DFT results

Compound & Space group & Method & Remark & Least vertical distance from the electrons' band to the next, near its edge, in HSE06, up to 5 eV [eV] \\
\hline
ε-Ag2V4O11 & C2/m & hybrid DFT (HSE06) & - & 1.14 \\
orthorhombic Ba4 Ga6 O13 & #45 & hybrid DFT (HSE06) & - & 1.28 \\
A-type Pr2O3 & P-3m1 & hybrid DFT (HSE06) & without spin-orbit coupling & 1.42 \\
orthorhombic Hg2 O4 Si1 & #62 & hybrid DFT (HSE06) & - & 1.47 \\
SrLa2O4 & Fd-3m & hybrid DFT (HSE06) & - & 0.12 \\
BaCdO2 & Pnma & hybrid DFT (HSE06) & - & 1.46 \\
Ti2SnO6 & P-31m & hybrid DFT (HSE06) & - & 1.14 \\
monoclinic Ca1 Ga4 O7 & #15 & hybrid DFT (HSE06) & - & 2.85 \\
6H-BaTiO$_{3}$ & - & hybrid DFT (HSE06) & - & 0.19 \\
orthorhombic perovskite CaTiO$_{3}$ & - & hybrid DFT (HSE06) & - & 0.03 \\
Sr3Ga2O6 & C2/m & hybrid DFT (HSE06) & - & 2.51 \\
tetragonal Al2 Ca3 O6 & #139 & hybrid DFT (HSE06) & - & 1.27 \\
Zr4Sb2O11 & C2/c & hybrid DFT (HSE06) & - & 0.00 \\
cubic perovskite SrSiO$_{3}$ & - & hybrid DFT (HSE06) & - & 2.67 \\
cubic Bi12 O20 Sn1 & #197 & hybrid DFT (HSE06) & - & 0.00 \\
scheelite SrWO$_{4}$ & - & hybrid DFT (HSE06) & - & 0.00 \\